Simulation summary

According to r2SCAN, Sc3InB4 (space group Pmmm) has a bulk modulus of 132 GPa.
At the r2SCAN level, hexagonal AlNb₂ZrB₈ (space group P6/mmm) shows a bulk modulus of 242 GPa.
According to r2SCAN+U, rhombohedral BiCr₃B₄O₁₂ (space group R32) has a bulk modulus of 189 GPa.
According to r2SCAN, Sc3TiAl8 (space group R3m) has a bulk modulus of 99 GPa.
At the r2SCAN level, filled skutterudite Fe₄UP₁₂ shows a bulk modulus of 171 GPa.
At the r2SCAN level, orthorhombic CrSc₂TeO₈ (space group Cmmm) shows a bulk modulus of 197 GPa.
According to r2SCAN, LaVS3 (space group Pnma) has a bulk modulus of 90 GPa.
At the r2SCAN+rVV10 level, tetragonal Ca₂Cs₃I₂Br₅ (space group I4/mmm) shows a bulk modulus of 19 GPa.
According to r2SCAN, Co12P7 (space group P-6) has a bulk modulus of 215 GPa.
At the r2SCAN level, rhombohedral Rb₂CdSe₂O₆ (space group R-3m) shows a bulk modulus of 49 GPa.
According to r2SCAN, tetragonal U₄LuO₄S₅ (space group I4/mmm) has a bulk modulus of 104 GPa.
At the r2SCAN level, tetragonal ZnAu₂Mg₃Sc₂ (space group P-4m2) shows a bulk modulus of 80 GPa.